First-principles data

crystal, symmetry, case, functional, remark, result
TaV3B4, Cm, Cm atomic arrangement, DFT (r2SCAN), -, lattice constant a 6.224 Å; lattice constant b 6.025 Å; lattice constant c 4.393 Å; density 8.127 g/cm³; mean distance to the nearest neighbour 2.035 Å
MgCd2Te3, Cc, uniaxial strain ∥ [010]: +0.5%, DFT (PBEsol), -, volume 33.7 Å³/atom
MnIrCoGe, F-43m, -, DFT (PBEsol), -, formation energy -0.21 eV/atom
Ru4Zn3Sn, I4/mmm, -, DFT (LDA), -, elastic constant C33 284.6 GPa; elastic constant C44 126.9 GPa; Poisson's ratio (Hill average) 0.339; longitudinal speed of sound in a polycrystal 5.519 km/s; transverse speed of sound in a polycrystal 2.726 km/s; elastic Debye temperature 381.4 K
C10H2I2O2S2, P21/c, at 6 GPa, rVV10, without LO-TO splitting, highest zone-center phonon 3153 cm-1
RbLi2AsCl6, R-3, -, mBEEF, -, calculated band gap 4.01 eV
Ni5Ag3, Pmm2, -, MACE-MPA-0 (machine-learned potential), -, bulk modulus 126 GPa
NiAs-type ScTe, P6_3/mmc, -1.5% equibiaxial strain in (10-10), DFT (r2SCAN), doubtful, mean Fermi velocity 2.951 10⁵ m/s
Rb2MnI4, I4/mmm, -, HSE06+BSE, not the ground state, binding energy of the lowest direct exciton 0.893 eV; energy of the lowest bright exciton 3.337 eV; refractive index at 589 nm with excitons 2.052
Fe4Ir2GaSn, P-4m2, on the lattice of Fe4Ir2GaGe, PET-OMat-S (machine-learned potential), -, elastic constant C44 125.1 GPa; Poisson's ratio (Hill average) 0.350; longitudinal speed of sound in a polycrystal 4.836 km/s; transverse speed of sound in a polycrystal 2.323 km/s; elastic Debye temperature 330.0 K
Si5GeSb8, Cc, -, DFT (LDA), doubtful: it includes the strain energy of another functional's geometry, formation energy 0.33 eV/atom
YCuF6, R-3, -, DFT (PBEsol), -, elastic constant C44 40.84 GPa; largest spin moment on one atom 1.103 μB; longitudinal speed of sound in a polycrystal 3.510 km/s; transverse speed of sound in a polycrystal 2.398 km/s; elastic Debye temperature 323.6 K